{"compound": "interface-adjacent H interstitial at the coherent Al0.5Ga0.5N/GaN(0001) heterointerface", "system": "6.3 Å inside the Al0.5Ga0.5N layer from interface 1, the (0001) Ga-polar face of GaN meeting Al0.5Ga0.5N, binds 1 Ga + 1 N when charged +1 and 2 Al + 1 Ga when charged -1", "method": "HSE06", "remark": "one site in one model; the H stays a proton, with its electrons on the stack's own atoms; its depth differs with its charge; this method missed its lab check", "Hubbard U of the defect level, U_eff, with q = 0 as the middle charge state [eV]": -1.76}
{"compound": "monoclinic zirconium oxide", "system": "Ir-for-Zr substitution (Ir_Zr), spin state with total moment 0 μB for defect charge -1 and 1 μB for defect charge -2", "method": "HSE06", "remark": "a lower electronic state was found; one charge is never the lowest (negative U); one vibration describes it poorly; from an extrapolated curve; such values missed their lab check", "electron–phonon coupling strength (Huang–Rhys factor) in charge state -2, from the geometry of charge state -1": 92}
{"compound": "Os (osmium)", "space_group": "P6_3/mmc, no. 194", "system": "sheared along [1-100] on (0001), cell otherwise free to relax", "method": "PBEsol", "true shear stress at a shear strain of 14% [GPa]": 23.9}
{"compound": "a-InGaZnO4", "system": "reaction Zn-O + HBr → Zn-Br + H-O of one molecule with one Zn-O bond, one representative 1.97 Å bond, the attacked zinc having 4 O neighbours and the leaving O having 1 Zn, 1 Ga and 2 In neighbours at 104°, 106° and 112° from the bond", "method": "r2SCAN on r2SCAN+rVV10 geometries", "remark": "the same calculation in r2SCAN+rVV10 missed its lab check on reaction energies; a learned potential made the glass; other bonds change too; the search is unsure in glasses with a metal; the molecule falls apart with no barrier; includes a lasting rearrangement of the glass", "reaction energy relative to the gas-phase molecule and the pristine glass (negative = exothermic) [eV]": 1.38}
{"compound": "GaAs", "space_group": "F-43m", "system": "Ge on Ga's site at the Ga core of the perfect 60° dislocation, Burgers vector 1/2⟨110⟩, line along ⟨110⟩, glide plane (111), core structure: glide set, with a 5/7 ring and a single period, one defect per 16.0 Å of line", "method": "dielectric-dependent r2SCAN hybrid on r2SCAN geometries", "remark": "the same calculation in r2SCAN missed its lab check in Si; includes the potential of a charged line, which depends on the cell", "binding energy to the dislocation (positive = attractive) for a mid-gap Fermi level, charge state -1 at the core and +1 in the bulk [eV]": 0.71}
{"compound": "rutile TiO2", "space_group": "P42/mnm", "system": "Tc on Ti's site, net spin 0 μB at charge +3 and 1 μB at charge +2", "method": "HSE06", "remark": "depends on the cell's size; such energies were too low in their lab check", "vertical emission energy for radiative capture of an electron by the defect in charge state +3 [eV]": 1.45, "vertical defect-to-conduction-band transition energy, initial charge +2 [eV]": 3.27}
{"compound": "monoclinic hafnium dioxide", "space_group": "P2_1/c, no. 14", "system": "N-for-O substitution neighboring a N-for-O substitution (N_O–N_O), 3-fold Hf-coordinated O site (mean distance 2.08 Å) and 3-fold Hf-coordinated O site (mean distance 2.08 Å), total magnetic moment 2 μB for q = +2 and 1 μB for q = +1", "method": "HISS", "remark": "the spin is unsure; the host also self-traps holes; such values missed their lab check", "vertical photoluminescence energy for hole capture at charge +1 [eV]": 1.69, "vertical photoionisation energy for hole release from charge state +2 [eV]": 4.43}
{"compound": "AlSc", "space_group": "Pm-3m, no. 221", "system": "vacancy-assisted Bi migration, initial configuration Bi on Sc site plus V(Sc), ground-state pair has Bi shifted to the Al site", "method": "RPBE on r2SCAN geometries", "remark": "not checked against measurements; may not be converged with the cell's size; the host rearranges differently round the pair and the lone vacancy", "vacancy–solute binding energy, positive for attraction [eV]": 0.51}